| Formula | Case | Theory | Remark | Result |
|---|---|---|---|---|
| bare copper(111) | reaction [C4H9S]* + RuCp2 → C5H5* + [C4H9S]Ru(C5H5) (RuCp2 = bis(cyclopentadienyl)ruthenium) at a full inhibitor layer of butanethiol (bound by BuSH → C4H9S* + ½ H2; 6.1 per nm²), supercell area 1.48 nm², p_gas = 10 Pa | transition-state theory on rev-vdW-DF2//r2SCAN+rVV10 | not checked against measurements; a surface atom is drawn up, over an unknown barrier; an inhibitor lifts off the surface, over an unknown barrier; from a constrained structure, not a true saddle; its electronic state is in doubt; with estimated vibrations | log10 k_fwd (k_fwd in s⁻¹, adsorbed reactant) at 250 °C -36.9 |
| amorphous SiO₂ with 4.1 OH/nm² | reaction O-H* + RuO4 → O-RuO3(OH)* at a full inhibitor layer of methanesulfonic acid (bound by MeSO3H + OH* → CH3SO3* + H2O; 3.4 per nm²), less one molecule per cell,, supercell area 1.45 nm², p_gas = 10 Pa | transition-state theory on HSE06-D3(BJ)//r2SCAN+rVV10 | not checked against measurements; one patch of a glass that a learned potential made; the slab has a lower form; with estimated vibrations | log10 k_fwd (k_fwd in s⁻¹, adsorbed reactant) at 250 °C -3.0 |
| amorphous Si₃N₄ with surface densities of 4.3 NH₂ and 4.3 NH per nm² | reaction Ru(chd)(CO)3 → RuC9H8O3(NH2)* (in which the surface's Si-N bond parts, with what it took from the surface in brackets; Ru(chd)(CO)3 = tricarbonyl(1,3-cyclohexadiene)ruthenium), supercell area 1.16 nm², p_gas = 10 Pa | transition-state theory on HSE06-D3(BJ)//r2SCAN+rVV10 | r2SCAN+rVV10 missed its lab check on sticking probabilities; its edge-sharing tetrahedra may be unusually reactive; one patch of a glass that a learned potential made; the slab has a lower form; with estimated vibrations | log10 k_fwd (k_fwd in s⁻¹, adsorbed reactant) at 250 °C -5.4 |
| bare tungsten(110) | reaction MoCl5 → MoCl4* + Cl* at a full inhibitor layer of acetylacetone (enol) (bound by Hacac → C5H7O2* + ½ H2; 2.7 per nm²), supercell area 1.48 nm², p_gas = 10 Pa | transition-state theory on rev-vdW-DF2//r2SCAN+rVV10 | not checked against measurements; an unconfirmed saddle; other bonds change too; the inhibitors move aside, over an unknown barrier; with estimated vibrations | log10 k_fwd (k_fwd in s⁻¹, adsorbed reactant) at 400 °C 7.2 |
| bare molybdenum(110) | reaction [C5H7O2]* + Mo(MeCp)(CO)2(NO) → [C5H7O2]Mo(MeCp)(CO)(NO)* + CO (Mo(MeCp)(CO)2(NO) = dicarbonyl(methylcyclopentadienyl)(nitrosyl)molybdenum) at a full inhibitor layer of acetylacetone (enol) (bound by Hacac → C5H7O2* + ½ H2; 3.3 per nm²), supercell area 1.54 nm², p_gas = 10 Pa | transition-state theory on rev-vdW-DF2//r2SCAN+rVV10 | not checked against measurements; an unconfirmed saddle; with estimated vibrations | log10 k_fwd (k_fwd in s⁻¹, adsorbed reactant) at 250 °C -14.7 |
| bare ruthenium(0001) | reaction Ru(C6H6)(chd) → Ru(chd)* + C6H6* (Ru(C6H6)(chd) = (benzene)(1,3-cyclohexadiene)ruthenium) at a full inhibitor layer of acetic acid (bound by AcOH → C2H3O2* + ½ H2; 7.6 per nm²), supercell area 1.57 nm², p_gas = 10 Pa | transition-state theory on rev-vdW-DF2//r2SCAN+rVV10 | not checked against measurements; a structure isn't fully relaxed; a surface atom is drawn up, over an unknown barrier; from a constrained structure, not a true saddle; the top may be a constrained point on the way into the layer; with estimated vibrations | log10 k_fwd (k_fwd in s⁻¹, adsorbed reactant) at 250 °C -43.4 |
| amorphous HfO₂ with 6.7 OH/nm² | reaction O-[C3H7Cl2Si]* + HfCp(NMe2)3 → O-Hf(C5H5)(NMe2)2* + [C3H7Cl2Si]NMe2* (HfCp(NMe2)3 = (cyclopentadienyl)tris(dimethylamido)hafnium) at a full inhibitor layer of trichloro(propyl)silane (bound by Si(nPr)Cl3 + H* → SiC3H7Cl2* + HCl; 2.5 per nm²), less one molecule per cell,, supercell area 1.19 nm², p_gas = 10 Pa | transition-state theory on ωB97M-V//r2SCAN+rVV10 | not checked against measurements; one patch of a glass that a learned potential made; with estimated vibrations | log10 k_fwd (k_fwd in s⁻¹, adsorbed reactant) at 250 °C -9.3 |
| amorphous Al₂O₃ with 7.2 OH/nm² | reaction O-H* + Ru(EtCp)2 → O-Ru(EtCp)* + EtCpH (Ru(EtCp)2 = bis(ethylcyclopentadienyl)ruthenium) at a full inhibitor layer of butylphosphonic acid (bound by BuPO3H2 + OH* → PC4H10O3* + H2O; 5.4 per nm²), supercell area 1.11 nm², p_gas = 10 Pa | transition-state theory on rev-vdW-DF2//r2SCAN+rVV10 | not checked against measurements; from a constrained structure, not a true saddle; one patch of a glass that a learned potential made; the reference layer relaxed to a lower form; the slab has a lower form; with estimated vibrations | log10 k_fwd (k_fwd in s⁻¹, adsorbed reactant) at 250 °C -110.5 |
| bare TiN(100) | reaction [C4H12NSi]* + Mo(NMe2)4 → NMe2* + [C4H12NSi]Mo(NMe2)3* (Mo(NMe2)4 = tetrakis(dimethylamido)molybdenum) at a full inhibitor layer of bis(dimethylamino)dimethylsilane (bound by SiMe2(NMe2)2 → SiC4H12N* + C2H6N*; 1.1 per nm²), 1.78 nm² cell, gas at 10 Pa | transition-state theory on optB88-vdW//r2SCAN+rVV10 | not checked against measurements; a higher saddle may lie on the way; from a constrained structure, not a true saddle; its electronic state is in doubt; with estimated vibrations | log10 k_fwd (k_fwd in s⁻¹, adsorbed reactant) at 250 °C -32.4 |
| amorphous WO3 with 4.1 OH per nm² (a model of tungsten's native oxide) | reaction Ru(C6H6)(chd) → C12H13Ru* + H* (by C-H scission; Ru(C6H6)(chd) = (benzene)(1,3-cyclohexadiene)ruthenium), 1.46 nm² cell, gas at 10 Pa | transition-state theory on rev-vdW-DF2//r2SCAN+rVV10 | this method missed its lab check on sticking probabilities; a lower path may exist; one patch of a glass that a learned potential made; with estimated vibrations | log10 k_fwd (k_fwd in s⁻¹, adsorbed reactant) at 250 °C -1.1 |